| formula | symmetry | functional | result |
|---|---|---|---|
| tetragonal ScAlN2 | P4/nmm, tetragonal | PBEsol | shear modulus (VRH average) 172.6 GPa; VRH Young's modulus 411.8 GPa; c11 454.3 GPa; c12 57.52 GPa; c13 139.8 GPa; c33 434.5 GPa |
| orthorhombic SnPbSi2O8 | Cmm2, orthorhombic | PET-OMAD-S (machine-learned potential) | shear modulus (VRH average) 108.5 GPa; VRH Young's modulus 276.7 GPa; Poisson's ratio (Hill) 0.276; isotropic aggregate V_P 7.148 km s⁻¹; polycrystalline transverse sound velocity 3.978 km s⁻¹; Debye temperature from elastic constants 606.2 K |
| tetragonal NbNi8 | I4/mmm, tetragonal | MACE-MPA-0 (machine-learned potential) | shear modulus (VRH average) 86.38 GPa; VRH Young's modulus 227.9 GPa; c11 354.4 GPa; c12 102.3 GPa; c13 174.3 GPa; c33 281.4 GPa |
| tetragonal MgCuAl | I4mm, tetragonal | PET-MAD-S 1.6 (machine-learned potential) | shear modulus (VRH average) 32.78 GPa; VRH Young's modulus 85.63 GPa; c11 104.5 GPa; c12 52.02 GPa; c13 67.08 GPa; c33 81.81 GPa |
| CuHg2AlS4 | I-4 | PET-MAD-S 1.6 (machine-learned potential) | shear modulus (VRH average) 21.46 GPa; VRH Young's modulus 58.20 GPa; c11 85.13 GPa; c12 60.03 GPa; c13 58.69 GPa; c33 80.66 GPa |
| rhombohedral Ga7As4Sb3 | R3m, rhombohedral | MACE-MPA-0 (machine-learned potential) | shear modulus (VRH average) 26.04 GPa; VRH Young's modulus 66.58 GPa; c11 91.09 GPa; c12 32.01 GPa; c13 25.41 GPa; c33 103.1 GPa |
| rhombohedral Lu2PtAl3 | R-3m, rhombohedral | MACE-MPA-0 (machine-learned potential) | shear modulus (VRH average) 62.82 GPa; VRH Young's modulus 157.9 GPa; c11 186.9 GPa; c12 68.55 GPa; c13 67.23 GPa; c33 194.6 GPa |
| trigonal Ga5Al3TeSe7 | P3m1, trigonal | rVV10 | shear modulus (VRH average) 17.05 GPa; VRH Young's modulus 43.14 GPa; c11 84.24 GPa; c12 23.49 GPa; c13 11.89 GPa |
| trigonal PdAgCu | P3m1, trigonal | SevenNet-l3i5 (machine-learned potential) | shear modulus (VRH average) 38.09 GPa; VRH Young's modulus 104.3 GPa; c11 204.7 GPa; c12 112.0 GPa; c13 88.82 GPa; c33 214.6 GPa |
| monoclinic Fr3Cs3H2Cl4 | C2/m, monoclinic | PBEsol | shear modulus (VRH average) 6.28 GPa; VRH Young's modulus 16.01 GPa; Poisson's ratio (Hill) 0.276; isotropic aggregate V_P 2.168 km s⁻¹; polycrystalline transverse sound velocity 1.207 km s⁻¹ |
| MgTaPt2 | Pmm2 | PET-OMAD-S (machine-learned potential) | shear modulus (VRH average) 77.76 GPa; VRH Young's modulus 205.3 GPa; Poisson's ratio (Hill) 0.320; isotropic aggregate V_P 4.340 km s⁻¹; polycrystalline transverse sound velocity 2.233 km s⁻¹; Debye temperature from elastic constants 296.4 K |
| tetragonal AgZn2AlO4 | I-42m, tetragonal | PBEsol | shear modulus (VRH average) 28.44 GPa; VRH Young's modulus 79.85 GPa; c11 174.6 GPa; c12 138.6 GPa; c13 123.1 GPa; c33 144.7 GPa |
| triclinic Cd2SnPbPSb3 | P1, triclinic | PET-OMat-S (machine-learned potential) | shear modulus (VRH average) 15.97 GPa; VRH Young's modulus 41.91 GPa; Γ-point frequency of the computational cell's topmost phonon branch 280.4 cm⁻¹; alloy formation enthalpy from the C2 parent compounds Cd2Sn2PSb3 and Cd2Pb2PSb3 0.415 meV per atom; Poisson's ratio (Hill) 0.312; isotropic aggregate V_P 3.193 km s⁻¹ |
| Ru4Al9In3 | P2/m | PET-OMAD-S (machine-learned potential) | shear modulus (VRH average) 63.19 GPa; VRH Young's modulus 158.9 GPa; Γ-point frequency of the computational cell's topmost phonon branch 403.8 cm⁻¹; Poisson's ratio (Hill) 0.257; isotropic aggregate V_P 5.839 km s⁻¹; polycrystalline transverse sound velocity 3.337 km s⁻¹ |
| orthorhombic SnGe3Si6 | Imm2, orthorhombic | GFN1-xTB (tight binding) | shear modulus (VRH average) 36.05 GPa; VRH Young's modulus 93.72 GPa; Poisson's ratio (Hill) 0.300; estimated Vickers hardness (empirical correlation) 5.443 GPa; isotropic aggregate V_P 5.943 km s⁻¹; polycrystalline transverse sound velocity 3.176 km s⁻¹ |
| AlSn3Cu2 | Fmm2 | PET-OMat-S (machine-learned potential) | shear modulus (VRH average) 18.88 GPa; VRH Young's modulus 51.44 GPa; Γ-point frequency of the computational cell's topmost phonon branch 170.6 cm⁻¹; alloy formation enthalpy from the I4/mcm parent compounds Al2Cu and Sn2Cu 64.68 meV per atom; Poisson's ratio (Hill) 0.362; isotropic aggregate V_P 3.501 km s⁻¹ |
| tetragonal TaNiCu2 | P4/mmm, tetragonal | PET-OMat-S (machine-learned potential) | shear modulus (VRH average) 35.99 GPa; VRH Young's modulus 100.9 GPa; c11 193.1 GPa; c12 152.2 GPa; c13 170.8 GPa; c33 172.5 GPa |
| cubic LiHfPtAl | F-43m, cubic | MACE-MPA-0 (machine-learned potential) | shear modulus (VRH average) 82.75 GPa; VRH Young's modulus 212.6 GPa; c11 228.2 GPa; c12 132.6 GPa; c44 119.5 GPa; Poisson's ratio (Hill) 0.285 |
| tetragonal Ba2Zn2PSbF2 | P4mm, tetragonal | PBEsol | shear modulus (VRH average) 26.03 GPa; VRH Young's modulus 67.19 GPa; c11 100.3 GPa; c12 32.45 GPa; c13 38.29 GPa; c33 68.40 GPa |
| trigonal Nb2MoRu9 | P-3m1, trigonal | SevenNet-0 (machine-learned potential) | shear modulus (VRH average) 35.30 GPa; VRH Young's modulus 101.4 GPa; Γ-point frequency of the computational cell's topmost phonon branch 209.2 cm⁻¹; alloy formation enthalpy from the Pm-3m parent compounds NbRu3 and MoRu3 3.238 meV per atom; Poisson's ratio (Hill) 0.437; isotropic aggregate V_P 5.320 km s⁻¹ |
| RhCu2Al3 | P-3m1 | PET-MAD-S 1.6 (machine-learned potential) | shear modulus (VRH average) 65.59 GPa; VRH Young's modulus 170.1 GPa; c11 256.2 GPa; c12 96.36 GPa; c13 62.39 GPa; c33 297.9 GPa |
| cubic NaLi3H4 | Pm-3m, cubic | PET-OMAD-S (machine-learned potential) | shear modulus (VRH average) 22.37 GPa; VRH Young's modulus 56.36 GPa; Γ-point frequency of the computational cell's topmost phonon branch 1094 cm⁻¹; alloy formation enthalpy from the Fm-3m parent compounds LiH and NaH 59.33 meV per atom; Poisson's ratio (Hill) 0.260; isotropic aggregate V_P 8.186 km s⁻¹ |
| Na2CdGeS4 | I-4 | MACE-MPA-0 (machine-learned potential) | shear modulus (VRH average) 8.36 GPa; VRH Young's modulus 22.84 GPa; c11 54.51 GPa; c12 24.20 GPa; c13 27.76 GPa; c33 25.01 GPa |
| tetragonal LaPtGe2Si | I4mm, tetragonal | MACE-MPA-0 (machine-learned potential) | shear modulus (VRH average) 44.56 GPa; VRH Young's modulus 116.8 GPa; c11 154.7 GPa; c12 68.70 GPa; c13 77.91 GPa; c33 169.8 GPa |
| ReFeB2 | Amm2 | SevenNet-l3i5 (machine-learned potential) | shear modulus (VRH average) 90.63 GPa; VRH Young's modulus 246.9 GPa; Poisson's ratio (Hill) 0.362; isotropic aggregate V_P 5.926 km s⁻¹; polycrystalline transverse sound velocity 2.754 km s⁻¹; Debye temperature from elastic constants 441.3 K |
| hexagonal KGaSi | P63/mmc, hexagonal | PBEsol | shear modulus (VRH average) 26.14 GPa; VRH Young's modulus 63.04 GPa; c11 118.7 GPa; c12 29.61 GPa; c13 5.30 GPa |
| tetragonal ZrCuAg2 | I-4m2, tetragonal | PET-OMAD-S (machine-learned potential) | shear modulus (VRH average) 24.15 GPa; VRH Young's modulus 68.02 GPa; c11 184.5 GPa; c12 65.55 GPa; c13 120.4 GPa; c33 130.4 GPa |
| orthorhombic In4BSb5 | Imm2, orthorhombic | PET-OMAD-S (machine-learned potential) | shear modulus (VRH average) 21.40 GPa; VRH Young's modulus 55.77 GPa; Poisson's ratio (Hill) 0.303; estimated Vickers hardness (empirical correlation) 3.231 GPa; isotropic aggregate V_P 3.590 km s⁻¹; polycrystalline transverse sound velocity 1.908 km s⁻¹ |
| InAl3Bi4 | P3m1 | SevenNet-l3i5 (machine-learned potential) | shear modulus (VRH average) 9.26 GPa; VRH Young's modulus 25.57 GPa; c11 50.21 GPa; c12 32.65 GPa; c13 26.51 GPa; c33 50.10 GPa |
| orthorhombic ZrVWSi6 | Fmm2, orthorhombic | PET-MAD-S 1.6 (machine-learned potential) | shear modulus (VRH average) 120.0 GPa; VRH Young's modulus 284.9 GPa; Poisson's ratio (Hill) 0.187; isotropic aggregate V_P 6.926 km s⁻¹; polycrystalline transverse sound velocity 4.298 km s⁻¹; Debye temperature from elastic constants 584.7 K |
| monoclinic AgPbBi | C2/m, monoclinic | MACE-MPA-0 (machine-learned potential) | shear modulus (VRH average) 7.98 GPa; VRH Young's modulus 22.52 GPa; Poisson's ratio (Hill) 0.410; isotropic aggregate V_P 2.314 km s⁻¹; polycrystalline transverse sound velocity 0.903 km s⁻¹; Debye temperature from elastic constants 98.50 K |
| tetragonal AgCuGa2Se4 | I-42m, tetragonal | PET-MAD-S 1.6+D3(BJ) (machine-learned potential) | shear modulus (VRH average) 21.33 GPa; VRH Young's modulus 57.50 GPa; c11 78.06 GPa; c12 53.55 GPa; c13 54.52 GPa; c33 85.69 GPa |